Computed values

CdMnSeTe (Cm) | SevenNet-l3i5 (machine-learned potential) | bulk modulus: 42 GPa